DFT results

crystal  symmetry  system  theory  remark  result
Sn1 Ta2  I4/mmm  -  DFT (PBEsol)  -  elastic constant C13 116.7 GPa; elastic constant C33 314.3 GPa; elastic constant C44 99.47 GPa; Poisson's ratio (Hill average) 0.282; longitudinal speed of sound in a polycrystal 4.580 km/s; transverse speed of sound in a polycrystal 2.522 km/s
Li2Se  Pn-3m  -  PET-OMAD-S (machine-learned potential)  doubtful: the cell is unstable against strain in DFT  elastic constant C11 14.64 GPa; elastic constant C12 40.17 GPa; elastic constant C44 -12.65 GPa
HfSiSe  P4/nmm  +2% biaxial strain in the (100) plane  DFT (PBEsol)  -  lowest optical phonon at the zone centre (negative if imaginary) 90.40 cm⁻¹
Al5 Pt2 Ti1  I4/mmm  uniaxial [100] strain of +2.4%, laterally clamped  DFT (PBEsol)  -  density of states within about 0.2 eV of the Fermi level 0.312 states/eV per atom; energy relative to the unstrained cell 5.748 meV/atom; uniaxial stress, positive in tension 4.930 GPa
Au3 Cu2 Sb1  Cmmm  -  DFT (PBEsol)  without LO-TO splitting  highest zone-center phonon frequency 152 cm-1
Ga1 In1 Mg1 O4  R3m  biaxial ε∥ = +1.6%, (0001) plane  DFT (PBEsol)  -  energy relative to the unstrained cell 4.712 meV/atom; mean in-plane stress, positive in tension 4.122 GPa
Au4 Bi1 In2 Sb1  Cccm  -  PET-MAD-S 1.6 (machine-learned potential)  -  volume 23.5 Å³/atom
Pb1 S2 Sn1  Amm2  biaxial ε∥ = +1%, (001) plane  r²SCAN+rVV10  -  mean electron effective mass 0.22 m_e
Mo1 O12 W3  Pmmm  biaxial ε∥ = +0.8%, (010) plane  r²SCAN+rVV10  doubtful  hole mass (harmonic mean over directions) 1.719 m_e
Cs3 Se4 Ta1  I-42m  external pressure of 1.5 GPa  optB88-vdW  -  mean electron effective mass 0.73 m_e
Se4 V3  P-1  +2.25% [100] uniaxial strain  DFT (r2SCAN)  doubtful  calculated band gap 0.00 eV
S1 Sc2 Te2  R-3m  biaxial ε∥ = -0.8%, (0001) plane  hybrid DFT (HSE06)  doubtful  calculated band gap 0.35 eV
Bi1 Cr1 Te2  R-3m  -  DFT (r2SCAN)  -  density of states within about 0.4 eV of the Fermi level 0.298 states/eV per atom; largest spin moment on one atom 3.182 μB
C10H6O6  C2/c  -  optB88-vdW  -  mean electron effective mass 3.53 m_e
Al5 As2 P2 Sb1  C2  -  DFT (PBEsol)  -  bulk modulus 73 GPa
VCrPt6  P4/mmm  -1.5% biaxial strain in the (001) plane  DFT (r2SCAN)  -  calculated band gap 0.00 eV